Computed values

r2SCAN+rVV10 gives CuAu-ordered copper indium sulfide a magnetic moment of 0.00 μB per atom.
r2SCAN+U+rVV10 fit to orders gives Cl₁₁Mo₃O₃ (No. 1) (transition: Curie) a Curie-Weiss temperature by the fit to orders of 0.0 K.